Calculated properties

| Compound | Symmetry | Case | Theory | Elastic shear modulus [GPa] | Elastic modulus (E) [GPa] | expt. |
|---|---|---|---|---|---|---|
| intermetallic Li2NdTl | Fm-3m | - | DFT (r2SCAN) | 32.3 | 78 | - |
| intermetallic PaAu2 | P6/mmm | - | DFT (r2SCAN) | 60 | 158 | - |
| c-boron nitride | - | - | DFT-PBE | 380.8 | 852 | shear modulus = 405 GPa (cubic, polycrystal, 298 K), Young's modulus = 862 GPa (cubic, 298 K) |
| intermetallic Y3Pt4Al4 | Immm | - | DFT-PBE | 30.9 | 85 | - |
| V6SnSi | Pm-3 | - | DFT-PBE | 51 | 138 | - |
| C14 FeBe2 | P63/mmc | no spin | DFT (r2SCAN) | 167 | 390 | - |
| BaPa2VN5 (barium protactinium vanadium nitride) | Immm | - | DFT (r2SCAN) | 100 | 255 | - |
| Sc2CrBe3 | R-3m | no spin | DFT (r2SCAN) | 51 | 131 | - |
| LuSF | R-3m | - | DFT-PBE | 39 | 101 | - |
| Ni3AgAs2Se2 | P-3m1 | no spin | DFT (r2SCAN) | 20 | 57 | - |
| LaRe2Si2C | P4/mmm | no spin | DFT (r2SCAN) | 116 | 291 | - |
| ZrCo3BeB (zirconium cobalt beryllium boride) | P6/mmm | - | DFT (r2SCAN) | 117 | 291 | - |
| CaU4O13 | P-1 | - | DFT (r2SCAN) | 39 | 97 | - |
| LiMgF3 (lithium magnesium fluoride) | R3c | - | DFT (r2SCAN) | 49.8 | 125 | - |
| ScPt2Al | Fm-3m | - | DFT-PBE | 15.5 | 45 | - |
| elpasolite dipotassium sodium hexafluoroaluminate | - | - | DFT-PBE | 26.6 | 66 | - |
| intermetallic V3Zn5Al4 | I4/mmm | - | DFT (r2SCAN) | 87 | 211 | - |
| intermetallic GdMg4Au4 | I4/mmm | - | DFT (r2SCAN) | 27 | 73 | - |
| ThSeS | Pnma | - | r2SCAN+rVV10 | 44 | 116 | - |
| BaLa2Se4 (barium lanthanum selenide) | I-42d | - | r2SCAN+rVV10 | 32 | 80 | - |
| Ba2CeF8 (barium cerium fluoride) | I4/mmm | - | DFT (r2SCAN) | 16 | 43 | - |
| Ca2YFe2N5 | Immm | - | DFT (r2SCAN) | 77 | 196 | - |
| TlC4Br | Immm | - | r2SCAN+rVV10 | 44 | 110 | - |
| CaPt3S4 (calcium platinum sulfide) | Pm-3n | - | DFT (r2SCAN) | 43 | 116 | - |